Relaxed structures from a DFT study of Ca on Ga's site next to Zr on Ga's site in Ga2O3 (C2/m); on the Ga site with 6 O at a mean 2.00 Å and the Ga site with 6 O at a mean 2.00 Å

They can include metastable forms, forms that only their symmetry keeps from distorting, and reference structures, such as a clean host or a free molecule. Many lattices were held, and may come from another functional. Learned potentials proposed many of the starting structures, and made any amorphous part.

A supercell with the defect (1 Ca, 66 Ga, 102 O and 1 Zr atoms, charge +1, net moment 1 μB), relaxed in HSE06:
170
Lattice="-3.3507 -4.5598 -11.2842 -1.3888 -12.1593 5.641 -10.8679 6.0797 -5.6454" pbc="T T T"
Ga -13.52 1.512 -15.265
O -13.042 -4.567 -13.502
O -13.049 -1.522 -13.498
O -13.045 1.531 -13.497
Ga -10.178 -3.05 -12.956
Ga -10.159 -0.008 -12.954
O -9.177 -4.564 -12.654
O -9.187 -1.536 -12.648
Ga -13.398 -6.08 -12.341
Ga -13.391 -3.043 -12.348
Ga -13.373 0.005 -12.346
O -11.503 -6.09 -11.662
O -11.516 -3.041 -11.661
O -11.502 0.006 -11.66
O -5.381 -4.564 -11.641
O -7.428 -6.088 -10.971
O -13.578 -4.56 -10.95
O -13.578 -7.613 -10.946
O -7.435 -3.06 -10.932
O -13.57 -1.513 -10.94
Ga -11.729 -10.672 -10.261
Ga -11.713 -7.61 -10.257
Ga -11.705 -4.54 -10.276
Ga -11.702 -1.499 -10.255
Ga -5.555 -6.086 -10.221
Ga -5.529 -3.049 -10.236
Ga -11.695 1.528 -10.231
Ga -8.855 -9.177 -9.886
O -9.783 -7.616 -9.866
O -3.647 -6.086 -9.902
O -9.799 -4.53 -9.93
O -9.803 -1.496 -9.928
O -9.787 1.513 -9.926
Ga -8.805 -6.061 -9.759
Ga -8.806 -3 -9.7
Ga -8.807 0.005 -9.6
O -12.101 -6.06 -9.161
O -12.041 -12.174 -9.075
O -12.077 -9.155 -9.134
O -5.87 -4.556 -9.076
O -12.068 -3.019 -9.112
O -5.877 -1.54 -9.069
O -12.042 0.01 -9.08
O -12.014 3.053 -9.076
O -5.923 -7.61 -9.043
O -8.281 -9.475 -8.092
O -8.246 -5.919 -8.037
O -8.341 -2.898 -7.914
O -8.346 -12.23 -7.816
O -8.333 0.046 -7.84
Ga -11.771 -6.084 -7.375
Ga -5.44 -13.683 -7.297
Ga -5.414 -10.652 -7.294
Ga -11.677 -9.146 -7.35
Ga -5.372 -7.598 -7.275
Ga -5.367 -4.55 -7.315
Ga -11.675 -2.989 -7.336
Ga -5.441 -1.516 -7.296
Ga -11.581 0.016 -7.307
Ga -11.565 3.047 -7.302
O -10.557 -10.612 -7.065
O -10.818 -7.585 -7.129
O -10.731 -4.562 -7.082
O -4.437 -12.171 -7.029
O -4.419 -9.14 -7.029
O -4.404 -6.069 -7.026
O -4.426 -3.016 -7.012
O -10.607 -1.518 -7.024
O -10.586 1.526 -7.011
O -10.577 4.562 -7.02
Ga -8.659 -13.745 -6.684
Ca -8.709 -7.674 -6.744
Zr -8.71 -4.521 -6.744
Ga -2.533 -3.034 -6.679
Ga -8.693 -1.422 -6.666
Ga -8.674 1.556 -6.679
Ga -8.682 -10.806 -6.555
O -6.766 -13.696 -5.991
O -6.764 -10.674 -6.017
O -12.931 -9.146 -5.988
O -12.959 -6.055 -5.97
O -6.701 -4.522 -6.007
O -6.785 -1.509 -6.008
O -6.778 1.524 -6
O -6.621 -7.613 -5.912
O -2.702 -4.563 -5.287
O -2.699 -1.517 -5.277
O -8.842 0.024 -5.275
O -8.837 3.039 -5.28
O -8.832 -12.237 -5.233
O -8.803 -9.331 -5.219
O -8.809 -5.962 -5.193
O -8.845 -2.939 -5.25
Ga -6.904 -12.19 -4.565
Ga -6.908 -9.142 -4.577
Ga -13.055 -7.595 -4.594
Ga -6.898 -6.113 -4.562
Ga -6.906 -3.01 -4.579
Ga -6.937 0.011 -4.595
Ga -6.947 3.035 -4.593
O -5.013 -15.202 -4.265
O -4.999 -12.176 -4.265
O -11.119 -7.603 -4.314
O -11.162 -4.537 -4.298
O -5.01 -3.031 -4.262
O -11.192 -1.491 -4.263
O -5.032 -0.001 -4.268
O -11.166 1.528 -4.263
O -5 -9.146 -4.24
O -5.005 -6.084 -4.235
Ga -4.017 -13.693 -3.967
Ga -4.01 -10.658 -3.964
Ga -10.168 -9.144 -3.978
Ga -4.027 -7.615 -3.984
Ga -10.189 -6.061 -3.953
Ga -4.029 -4.559 -3.994
Ga -10.206 -3.006 -3.962
Ga -4.03 -1.511 -3.991
Ga -10.178 0.011 -3.976
Ga -10.166 3.042 -3.98
O -7.245 -4.544 -3.458
O -7.232 -10.671 -3.425
O -7.297 -7.619 -3.418
O -7.266 -1.508 -3.437
O -7.289 1.516 -3.438
O -3.542 -13.67 -2.196
O -3.561 -10.648 -2.185
O -9.721 -9.11 -2.207
O -3.571 -7.614 -2.201
O -9.713 -6.07 -2.197
O -3.552 -4.56 -2.228
O -9.703 -3.038 -2.212
O -3.554 -1.523 -2.228
O -3.566 1.491 -2.214
Ga -6.831 -4.551 -1.686
Ga -6.817 -1.521 -1.67
Ga -6.824 -10.638 -1.648
Ga -6.829 -7.594 -1.647
O -5.84 -12.161 -1.359
O -5.843 -9.114 -1.357
O -5.835 -6.068 -1.376
O -11.965 -4.559 -1.386
O -5.828 -3.042 -1.35
Ga -10.063 -7.596 -1.057
Ga -3.911 -6.086 -1.086
Ga -10.061 -4.553 -1.051
Ga -3.895 -3.041 -1.098
Ga -3.904 -0.02 -1.07
Ga -3.954 -12.159 -1.02
Ga -3.949 -9.122 -1.03
O -8.181 -7.609 -0.368
O -2.043 -6.073 -0.353
O -8.157 -4.557 -0.379
O -2.072 -9.094 -0.344
O -2.03 -3.038 -0.349
O -10.239 -6.095 0.345
O -4.073 -4.552 0.295
O -4.111 -10.623 0.376
O -4.112 -7.577 0.381
Ga -2.195 -4.546 1.05
Ga -2.22 -10.629 1.063
Ga -2.235 -7.585 1.055
O -6.473 -6.135 1.321
O -6.433 -9.123 1.386
Ga -5.445 -10.639 1.665
Ga -5.437 -7.616 1.692
O -2.522 -12.159 2.213
O -2.557 -9.107 2.216
O -2.591 -6.046 2.227
Ga -2.085 -12.158 3.988
